Calculated properties

Calculations on an O atom (bonded to 1 In, 1 Ga and 2 Zn; 3.72 Å from the defect) at an O vacancy holding one H (charge -1; as H on metal; the missing O was bonded to 1 In, 1 Ga and 2 Zn; nearest metals Zn at 1.9 Å, Zn at 2.1 Å, In at 2.7 Å, Ga at 2.7 Å and Zn at 3.1 Å) in glassy InGaZnO4 with r2SCAN (remark: such values missed their lab check; a learned potential made the glass; metals trap two of the electrons, and in HSE06 such forms are almost never as stable as charge +1) yield a C_Q (e²qQ/h) of ¹⁷O of 2.69 MHz and an asymmetry parameter η of the electric field gradient tensor of 0.12.

Calculations on an O atom (neighbours Ga at 1.85 Å (which has 4 O), Ga at 1.85 Å (4 O), Zn at 2.02 Å (3 O); 3.46 Å from the defect) at an O vacancy (charge 0; the missing O was bonded to 1 Ga and 2 Zn; nearest metals Ga at 1.5 Å, Zn at 1.6 Å, Zn at 2.6 Å, Ga at 2.9 Å and Zn at 3.7 Å) in amorphous InGaZnO_x (In/Ga/Zn molar ratio 1/3/6) with LAK on r²SCAN geometries (remark: such values missed their lab check; a learned potential made the glass; includes a lasting rearrangement of the glass) yield a C_Q (e²qQ/h) of ¹⁷O of 4.11 MHz and an asymmetry parameter η of the electric field gradient tensor of 0.75.

With HSE06 on r²SCAN geometries, we obtain for an O atom (bonded to 2 In, 1 Ga and 1 Zn at 1.85 to 2.47 Å) in amorphous In-Ga-Zn oxide (In:Ga:Zn = 1:3:2) (defect-free, quenched sample 3) (remark: such values missed their lab check; a learned potential made the glass) a C_Q (e²qQ/h) of ¹⁷O of 4.90 MHz.

With r2SCAN, we obtain for an O atom (bonded to 3 Ga at 1.85 to 2.06 Å) in glassy Ga2O3 (defect-free, quenched sample 1) (remark: such values missed their lab check; a learned potential made the glass) a C_Q (e²qQ/h) of ¹⁷O of 5.21 MHz and an asymmetry parameter η of the electric field gradient tensor of 0.45.

With r²SCAN with semicore states, we obtain for an O atom (bonded to 1 In, 1 Ga and 1 Zn at 1.84 to 2.05 Å) in amorphous InGaZnO_x (In/Ga/Zn molar ratio 4/1/1) (defect-free, quenched sample 3) (remark: such values missed their lab check; a learned potential made the glass) a C_Q (e²qQ/h) of ¹⁷O of 5.71 MHz.

Calculations on an O atom (bonded to 4 Zn; 3.08 Å from the defect) at interstitial H (charge -1; as a hydroxyl; nearest metals Zn at 2.3 Å, Zn at 2.4 Å, In at 2.7 Å, Zn at 2.7 Å and Zn at 2.8 Å) in non-crystalline In-Zn oxide of metal composition In:Zn = 1:3 with LAK on r²SCAN geometries (remark: such values missed their lab check; a learned potential made the glass; it may ionize in a larger cell; metals trap two of the electrons, and in HSE06 such forms are almost never as stable as charge +1) yield a C_Q (e²qQ/h) of ¹⁷O of 4.45 MHz.

Calculations on an O atom (bonded to 4 Zn; 3.58 Å from the defect) at an O vacancy holding two H (charge +2; as one H on metal and a hydroxyl; the missing O was bonded to 1 In and 3 Zn; nearest metals Zn at 1.9 Å, Zn at 2.2 Å, In at 2.3 Å, Zn at 2.8 Å and Zn at 3.1 Å) in amorphous In-Zn oxide (In:Zn = 1:5) with HSE06 on r²SCAN geometries (remark: such values missed their lab check; a learned potential made the glass) yield a C_Q (e²qQ/h) of ¹⁷O of -3.09 MHz.

Calculations on an O atom (bonded to 1 In and 3 Ga at 1.85 to 2.36 Å) in amorphous InGaZnO_x (In/Ga/Zn molar ratio 2/2/1) (defect-free, quenched sample 5) with r2SCAN (remark: such values missed their lab check; a learned potential made the glass) yield a C_Q (e²qQ/h) of ¹⁷O of 2.94 MHz and an asymmetry parameter η of the electric field gradient tensor of 0.70.

Calculations on an O atom (bonded to 2 In and 2 Ga; 2.30 Å from the defect) at an O vacancy holding one H (charge +1; as H on metal; the missing O was bonded to 2 In and 1 Ga; nearest metals Ga at 1.9 Å, In at 2.2 Å, In at 2.4 Å, Ga at 3.0 Å and Ga at 3.4 Å) in non-crystalline In-Ga oxide of metal composition In:Ga = 1:2 with r2SCAN (remark: such values missed their lab check; a learned potential made the glass) yield a C_Q (e²qQ/h) of ¹⁷O of 2.89 MHz and an asymmetry parameter η of the electric field gradient tensor of 0.12.

Calculations on an O atom (bonded to 4 In; 3.27 Å from the defect) at interstitial H (charge -1; as a hydroxyl; nearest metals In at 2.7 Å, In at 2.8 Å, In at 2.8 Å, In at 2.8 Å and In at 2.9 Å) in non-crystalline In-Zn oxide of metal composition In:Zn = 5:1 with r2SCAN (remark: such values missed their lab check; a learned potential made the glass; metals trap two of the electrons, and in HSE06 such forms are almost never as stable as charge +1; includes a lasting rearrangement of the glass) yield a C_Q (e²qQ/h) of ¹⁷O of 2.06 MHz and an asymmetry parameter η of the electric field gradient tensor of 0.68.

With r2SCAN, we obtain for an O atom (bonded to 2 In and 1 Ga; 2.47 Å from the defect) at an O vacancy holding one H (charge -1; as H on metal; the missing O was bonded to 3 In; nearest metals In at 1.9 Å, In at 2.2 Å, In at 2.4 Å, In at 2.5 Å and Ga at 3.6 Å) in amorphous InGaZnO_x (In/Ga/Zn molar ratio 5/1/6) (remark: such values missed their lab check; a learned potential made the glass; it may ionize in a larger cell; metals trap two of the electrons, and in HSE06 such forms are almost never as stable as charge +1; includes a lasting rearrangement of the glass) a C_Q (e²qQ/h) of ¹⁷O of 5.18 MHz and an asymmetry parameter η of the electric field gradient tensor of 0.37.

With HSE06 on r²SCAN geometries, we obtain for an O atom (bonded to 1 In, 1 Ga and 2 Zn; 3.17 Å from the defect) at interstitial H (charge +1; as a hydroxyl; nearest metals Ga at 2.5 Å, Zn at 2.6 Å, In at 2.7 Å, Zn at 2.8 Å and In at 3.0 Å) in amorphous In-Ga-Zn oxide (In:Ga:Zn = 2:1:1) (remark: such values missed their lab check; a learned potential made the glass; includes a lasting rearrangement of the glass; the sign means little, as η is near 1) a C_Q (e²qQ/h) of ¹⁷O of -3.28 MHz.

Calculations on an O atom (bonded to 2 In and 2 Zn; 3.01 Å from the defect) at an O vacancy (charge +2; the missing O was bonded to 4 In; nearest metals In at 2.1 Å, In at 2.2 Å, In at 2.4 Å, In at 2.8 Å and Zn at 3.0 Å) in non-crystalline In-Zn oxide of metal composition In:Zn = 1:2 with LAK on r²SCAN geometries (remark: such values missed their lab check; a learned potential made the glass; includes a lasting rearrangement of the glass) yield a C_Q (e²qQ/h) of ¹⁷O of 1.92 MHz.

With LAK on r²SCAN geometries, we obtain for an O atom (bonded to 4 In; 2.87 Å from the defect) at interstitial H (charge +1; as a hydroxyl; nearest metals In at 2.6 Å, In at 2.6 Å, In at 2.8 Å, In at 2.8 Å and In at 3.5 Å) in glassy In2O3 (remark: such values missed their lab check; a learned potential made the glass) a C_Q (e²qQ/h) of ¹⁷O of -1.81 MHz.

With LAK on r²SCAN geometries, we obtain for an O atom (bonded to 1 In, 1 Ga and 1 Zn; to 1 In, 1 Ga and 2 Zn without the defect; 3.77 Å from the defect) at interstitial H (charge +1; as a hydroxyl; nearest metals Ga at 2.4 Å, Zn at 2.6 Å, In at 2.6 Å, Ga at 3.1 Å and Ga at 3.5 Å) in amorphous InGaZnO_x (In/Ga/Zn molar ratio 1/1/4) (remark: such values missed their lab check; a learned potential made the glass; the sign means little, as η is near 1) a C_Q (e²qQ/h) of ¹⁷O of 3.04 MHz.

With r2SCAN, we obtain for an O atom (bonded to 3 In and 1 Ga; 2.88 Å from the defect) at an O vacancy holding one H (charge +1; as H on metal; the missing O was bonded to 1 In and 2 Ga; nearest metals Ga at 1.8 Å, In at 2.0 Å, Ga at 2.7 Å, Ga at 3.0 Å and In at 3.2 Å) in non-crystalline In-Ga oxide of metal composition In:Ga = 1:1 (remark: such values missed their lab check; a learned potential made the glass; the sign means little, as η is near 1) a C_Q (e²qQ/h) of ¹⁷O of 2.46 MHz and an asymmetry parameter η of the electric field gradient tensor of 0.96.